## HfCl4 adsorbed on fluorinated bixbyite In2O3(111) with 3.4 bridging F per nm², coverage 0.56 per nm², intact
rev-vdW-DF2//r2SCAN+rVV10 results
remark: not checked against measurements; a bond of the surface opens
adsorption energy (negative if bound): -2.15 eV

## a-HfO2 with a surface OH coverage of 6.7 per nm², tetrakis(tert-butoxo)hafnium adsorbed on a full inhibitor layer of butylphosphonic acid (bound by BuPO3H2 + OH* → PC4H10O3* + H2O; 3.3 per nm²), 1.19 nm² cell
r2SCAN+rVV10 results
remark: not checked against measurements; crowded by its periodic images; one patch of a glass that a learned potential made
molecular adsorption energy (negative if bound): -1.01 eV

## wurtzite Zn0.67Mg0.33O with Ce on 4.17% of the cation sites and compensating vacancies on 4.17% of the cation sites, stress-free, one quasi-random Zn28Mg16Ce2O48 cell
r2SCAN+rVV10 results
mean Born effective charge of Zn (perpendicular to c): 2.02 e
mean Born effective charge of Zn (along c): 2.05 e
mean Born effective charge of Mg (perpendicular to c): 1.89 e
mean Born effective charge of Mg (along c): 2.04 e
mean Born effective charge of Ce (perpendicular to c): 4.69 e
mean Born effective charge of Ce (along c): 4.78 e

## α-cristobalite SiO2(101) surface with 4.9 single silanol groups per nm², C atom (in a molecule with no bond to the surface; bonded to H and 2 C; one of 5 alike) of intact adsorbed PhSH, coverage 0.61 per nm²
PBEsol ΔSCF on r2SCAN+rVV10 geometries results
remark: its lab check passed, but had no case like this
core-level C 1s binding energy (from the vacuum level of the adsorbate-free surface, calibrated to one measured line): 290.21 eV